r2SCAN+rVV10 gives TiSi2(001) [Fddd] deposited on cubic AgBr(111) a closest atomic contact across the interface of 2.44 Å and an interfacial dipole energy of -2.41 eV.
r²SCAN predicts that K in contact with α-Ga2O3(0001) has an interface energy of -0.60 J/m².